Simulation summary

Compound & Case & Theory & Remark & Barrier height above the first point on the reaction path [eV] & E$_{TS}$ (relative to separated reactants) [eV] \\
\hline
amorphous SiO$_{2}$ surface bearing 1.4 free OH groups per square nanometer & etch step (*O)3Si(OH) + HF(g) + NH3(g) → (*O)2SiF(OH) + *OH + NH3(g) (HF breaking the Si-O back bond, with NH3 as the proton's relay), at the Si that starts bonded to O at 1.62, O at 1.63, O at 1.65 and O at 1.66 Å, whose 1.66 Å bond breaks, 1.45 nm² cell & HSE06-D3(BJ)//r2SCAN+rVV10 & r2SCAN+rVV10 missed its lab check on barriers; a higher saddle may lie on the way; one patch of a glass that a learned potential made; one site of one small amorphous model; the saddle covers only a later part of the step; the saddle may be that of another motion; the surface is metastable, as it has a lower form & 0.28 & -1.40 \\